Computed values

r2SCAN+rVV10 predicts that MeOH adsorbed on hydroxylated α-Al2O3(0001), with 5.1 terminal OH and 5.1 bridging OH per nm² (coverage 0.73 per nm², intact) (remark: not checked against measurements; a bond of the surface opens) has an adsorption energy (negative if bound) of -1.14 eV. RPBE-D3//r2SCAN+rVV10 gives EtSH adsorbed on diamond(111), with one H on each top C atom (coverage 1.14 per nm², intact) (remark: not checked against measurements) an adsorption energy (negative if bound) of -0.31 eV.